* Ru(0001), with a full layer of H in fcc hollows, surface Ru atom (bonded to 4 H and 9 Ru, and to Si of the adsorbate; 0.3 Å above the adsorbate-free surface's top heavy atom; one of 2 alike) beside intact adsorbed SiH2(NEt2)2, coverage 0.63 per nm²: r2SCAN on r2SCAN+rVV10 geometries (remark: at best metastable, as a reacted form is lower) ground-state Bader charge of Ru 0.04 e, final-state Bader charge of Ru, including the core-hole charge -0.26 e
* NbAl3 (space group I4/mmm), vacancy-mediated migration of Ru, begun from Ru on an Al site and an Al vacancy, lowest pair configuration with Ru relocated to an Nb site: r2SCAN Bader atomic charge of ruthenium in the transition-state configuration -1.64 e, μ(Ru) at the transition state 0 μB, saddle-point relaxation volume -4.8 Å³, minimum Ru-Al distance at the transition state 2.57 Å, minimum Ru-Nb distance at the transition state 2.65 Å
* Cu (space group Fm-3m), cleavage along a (111) plane doped with Ru at Cu sites, ruthenium sheet concentration 9.04/nm², equivalent to 1 in every 2 primitive planar cells, neutral supercell, to be split at an interlayer distance of 2.06 Å, Ru in the still intact crystal: r2SCAN QTAIM atomic charge q(Ru) -0.19 e, minimum Ru-Cu distance 2.527 Å, dilation normal to the plane of the sheet 0.18 Å